Within harmonic transition-state theory on RPBE//rev-vdW-DF2, the reaction AlH(Me-amd)* → Al(Me-amd)* + H* on Al-terminated NiAl(100) (Me-amd: N,N'-dimethylacetamidinate) is found to have a log10(k<sub>1</sub>/s⁻¹), forward step, T = 200 °C of 4.1, a log10(k<sub>1</sub>/s⁻¹), forward step, T = 300 °C of 5.7, a log10(k<sub>1</sub>/s⁻¹), forward step, T = 400 °C of 6.8 and a log10 of the reverse rate constant in s⁻¹ at 300 °C, per site at unit coverages of 5.6.

the reaction Zn(C2H5)2* → Zn(C2H5)* + C2H5* on Mo(110) precovered with 5.3 I per nm² (1.12 nm² cell) was studied in harmonic transition-state theory on optB88-vdW//rev-vdW-DF2 (remark: the same calculation in rev-vdW-DF2 missed its lab check on clean surfaces' barriers; may be too fast, as any rise to the separated fragments isn't counted), where its log10(k<sub>1</sub>/s⁻¹), forward step, T = 200 °C equals 11.6, its log10(k<sub>1</sub>/s⁻¹), forward step, T = 300 °C equals 11.8, its log10(k<sub>1</sub>/s⁻¹), forward step, T = 400 °C equals 11.9 and its log10 γ (reaction probability per gas-phase collision with the surface, no blocking by the layer, 300 °C) equals 0.0.